First-principles data

1. KYCu2P2 (space group P-3m1, trigonal): DFT (r2SCAN) mean atomic volume 20 Å³ per atom
2. ScBe3AlC3 (space group R3m, rhombohedral): hybrid DFT (HSE06) computed smallest direct gap 2.16 eV
3. GdRu2P2 (space group I4/mmm): DFT (r2SCAN) mean atomic volume 16 Å³ per atom
4. ReGa3 (space group Cmcm): DFT (r2SCAN) mean atomic volume 16 Å³ per atom
5. Zr11Te8 (space group P2/m, monoclinic): r2SCAN+rVV10 E_f -0.9 eV atom⁻¹
6. YRe2 (space group Fd-3m, cubic): DFT (PBE) net magnetization 0.0 Bohr magnetons per atom
7. Hf2Ni3Ge4 (space group Cmce, orthorhombic), compare: mixture: RPBE V_RPBE 15.21 Å³ per atom, RPBE formation energy -0.472 eV atom⁻¹
8. LuPt2Si2 (space group C2/m, monoclinic): DFT (r2SCAN) signed distance to the hull of all other phases (positive above) 31 meV atom⁻¹, density of states at the Fermi energy 0.28 per eV per atom